Simulation summary

Hf5C4O in C2/m, (001) surface by r2SCAN => work function 3.17 eV
orthorhombic PaMnSi (protactinium manganese silicide) in Pnma by r2SCAN => density 9.65 g/cm³, energy above competing phases -14 meV/atom, cohesive energy 5.22 eV/atom, states at Fermi level 0.82 per eV per atom
rhombohedral KCu4Se2 (potassium copper selenide) in R-3m, (11-20)-oriented surface by r2SCAN => work function 3.17 eV
orthorhombic Zn2TaN3 (zinc tantalum nitride) in Cmc2_1 by r2SCAN+rVV10 => density 7.83 g/cm³, energy above competing phases -99 meV/atom, cohesive energy 5.04 eV/atom
orthorhombic Hf3BN2 in Immm, S_i center by r2SCAN (remark: with one N atom pushed out of its site) => volume that one added S atom takes up 17.3 Å³
hexagonal intermetallic Er2FeIr3 in P6_3/mmc by r2SCAN => shear modulus 69 GPa, Young's modulus 184 GPa
monoclinic Na2SnSe3 (sodium tin selenide) in P2_1/c by HSE06 => formation energy -0.88 eV per atom
Ca2Ni2H5 in P4/mmm by r2SCAN => net magnetic moment 0.00 μB per atom